Simulation summary

PET-OMat-S+D3(BJ) (machine-learned potential) gives N substituting for S (site 5 of 7) in W2Mo2S7Te (P3m1) (1 in 21) a substitution energy E_sub of 1.92 eV.

GGA-PBE predicts that In6PAs3Sb2 (P3m1) has a ΔE_f of -0.02 eV/atom.

GGA-PBEsol gives a neutral O-site vacancy (site 2 of 3) in trigonal CeOS (#156) (simulation box of 36 atoms) an average nearest-neighbor outward relaxation at the defect site of 0.176 angstrom and a maximum host-atom displacement of 0.436 angstrom.

HSE gives a two-dimensional structure of trigonal LaScTe₃ (#156) (1L nanosheet) (remark: doubtful) an electron affinity (EA) of 3.85 eV.

DFT-LDA predicts that a two-dimensional structure of monoclinic BiInTe₃ (#12) (1L nanosheet) (remark: doubtful: it includes the strain energy of another functional's geometry) has a cleavage energy E_cl of 0.33 J/m2.

r²SCAN predicts that a (010)-oriented monoclinic Pb₃Se₂Te surface (#12) (film 6.7 angstroms in thickness) (remark: doubtful: it includes the strain energy of another functional's geometry) has a surface energy γ of 0.54 J/m2.

GGA-PBEsol gives rhombohedral RhPt (#166) a theoretical band gap of 0.00 eV.

DFT-LDA predicts that the (010) face of orthorhombic AlNbO₄ (aluminum niobate) (#65) (film 9.7 angstroms in thickness) has a surface energy γ of 0.71 J/m2.

r²SCAN gives the (010) surface of Fe2Ni (Immm) (5.1 Å film) a magnetic moment per atom of 2.26 μB/atom.

MS2 predicts that the (100) face of monoclinic NbAs₂ (niobium diarsenide) (#12) (film 8.1 angstroms in thickness) (remark: doubtful: it includes the strain energy of another functional's geometry) has a surface energy γ of 1.67 J/m2.

PET-MAD-S 1.6+D3(BJ) (machine-learned potential) predicts that a two-dimensional structure of 2H epsilon-gallium selenide (1L nanosheet) has a cleavage energy E_cl of 0.30 J/m2.

PBEsol+D3 gives a (11-20)-oriented rhombohedral Ga₂Al₃AsSb₄ surface (#160) (film 4.3 angstroms in thickness) (remark: doubtful: it includes the strain energy of another functional's geometry) a surface energy γ of 0.66 J/m2.

r²SCAN gives a neutral Ni-site vacancy in nickeline (nickel arsenide) (simulation box of 32 atoms) an electronic DOS in a window of about ±0.4 eV centered on the Fermi energy of 0.504 states/eV per atom.

WC predicts that a (010)-oriented wolframite-type scandium tantalate surface (#13) (film 17.0 angstroms in thickness) has an electron affinity (EA) of 2.79 eV.

PET-OMAD-S (machine-learned potential) gives monoclinic GaAlIn₃Sb₅ (#8) a polycrystalline longitudinal elastic wave velocity v_l of 3.742 km/s, a S-wave velocity of the polycrystalline material of 2.047 km/s and a Θ_D (elastic) of 213.8 K.

PBE+D3(BJ) gives a two-dimensional structure of monoclinic SnSSe (#8) (thickness of 2 layers) (remark: doubtful) an electron affinity (EA) of 5.15 eV.

MACE-MPA-0 (machine-learned potential) gives Cl substituting for Se in ZrSSe (Imma) (1 in 8) a substitution energy E_sub of -1.21 eV.

DFT-LDA gives a neutral S-site vacancy (site 1 of 2) in monoclinic Cu₂In₂S₃Se (#5) (32-atom supercell, referenced to the pure elements) a formation energy E_f of 2.32 eV.

vdW-DF-cx gives the (101) face of tetragonal CuO (cupric oxide) (#131) (film 10.1 angstroms in thickness) an electronic DOS in a window of about ±0.2 eV centered on the Fermi energy of 0.602 states/eV per atom.

LAK predicts that neutral C at an interstitial site in fcc iridium (#225) (27-atom supercell, referenced to the pure elements) (remark: doubtful: it includes the strain energy of another functional's geometry) has a formation energy E_f of 3.58 eV.

GGA-PBEsol gives a (010)-oriented monoclinic As₂STe₂ surface (#8) (film 3.9 angstroms in thickness) an electron affinity (EA) of 4.15 eV.

HSE06@PBE gives orthorhombic GaAl₅P₆ (#25) a theoretical band gap of 2.32 eV.

optB88-vdW gives a neutral Ge-site vacancy in a sheet of GeSb₂Se₄ (simulation box of 28 atoms) (remark: doubtful) a total spin magnetic moment of the cell of 0.157 μ_B and a largest single-site spin moment (m_max) of 0.031 μ_B.

GGA-PBEsol gives the (100) surface of SrCu2Ge2 (I4/mmm) (6.3 Å film) a mean nearest-neighbor separation of 2.562 angstrom, a separation of the film's two opposite outermost atomic planes of 4.528 angstrom and a minimum interatomic distance of 2.381 angstrom.